DFT results

Crystal & System & Functional & Remark & ΔG of TS2 vs. separated reactants (H transfer, 25 °C) [kJ mol⁻¹] & G$_{rel}$ of the 3rd TS (Si-O bond-breaking step, T = 25 °C, zero at isolated reactants) [kJ mol⁻¹] \\
\hline
the aqueous cleavage of the Si-O bond of Si(OSiH3)2Cl-OSiH3 (a cluster model of SiO2) by HF with H3O⁺ & 3 further explicit waters, etchant at 1 mol/L, its parts already together, associative path & LC-ωPBE-D3(BJ)/SMD//B3LYP-D4 & this method missed its lab check; in ωB97M-V/SMD it lies below a neighboring minimum, so is no barrier from that side & 54.4 & 55.8 \\